First-principles data

Q: What does r²SCAN+rVV10 give for the band of the C-C stretch of CH3 bonded to C (mixed with the rock of CH3 bonded to C; skeletal bend at S bonded to C and two Hf; the higher in wavenumber of 2 such; one mode per cell) at the reacting site after the step OH* + EtSH → SEt* + H2O on hydroxylated (-111) face of monoclinic-phase HfO$_{2}$ with singly coordinated OH at 2.3 nm⁻² and bridging OH at 2.3 nm⁻² (1.3 nm² cell) (remark: not checked against measurements; the product may have lower forms)?
A: The surface-normal component of the infrared intensity per cell is 0.6 km/mol.

Q: What does DFT-r2SCAN give for an O atom (bonded to 1 Ga and 2 Zn; 3.01 Å from the defect) at an O vacancy holding one H (charge +1; as H on metal; the missing O was bonded to 1 Ga and 3 Zn; nearest metals Zn at 1.7 Å, Zn at 2.1 Å, Zn at 2.2 Å, Ga at 3.0 Å and Zn at 3.4 Å) in amorphous oxide of Ga and Zn in the atomic ratio 1:5 (remark: not checked against measurements; a learned potential made the glass; without the cell's charged background, about 0.2 eV higher per unit of positive charge; with the core hole its sign may differ)?
A: The initial-state ΔBE(O 1s) vs. the O mean in the defect-free film is -0.12 eV and the initial-state O 1s core-level binding energy shift relative to the same atom in the defect-free structure is 0.17 eV.

Q: What does DFT-r2SCAN give for a Zn atom (neighbours O at 1.95, 1.96 and 1.97 Å; H at 1.85 Å; nearest metal Zn at 3.09 Å; 1.85 Å from the defect) at an O vacancy holding one H (charge +1; as H on metal; the missing O was bonded to 1 In, 1 Ga and 2 Zn; nearest metals In at 2.0 Å, Zn at 2.1 Å, Zn at 2.3 Å, Ga at 2.5 Å and In at 3.6 Å) in amorphous phase of In-Ga-Zn-O with 3:2:1 cation stoichiometry (remark: such values missed their lab check; a learned potential made the glass; includes a lasting rearrangement of the glass; the sign means little, as η is near 1)?
A: The zinc-67 quadrupolar coupling C_Q is 24.8 MHz and the asymmetry η$_{Q}$ of the quadrupole coupling tensor is 0.88.

Q: What does DD-PBE0 on HSE06 geometries give for Ga on As's site next to S on As's site in zinc-blende GaAs in F-43m (charge +1, spin 1, about Cs symmetry, nucleus: Ga with 1 Ga at 2.39 Å, 2 As at 2.47 Å and 1 S at 2.50 Å, 2.39 Å from the atom with the most spin) (remark: the ground state is unsure; the isotropic part lacks core polarization)?
A: The A$_{iso}$(⁶⁹Ga) is -65.3 MHz and the b(⁶⁹Ga) (axial hf term, A∥ = a + 2b) is 1.89 MHz.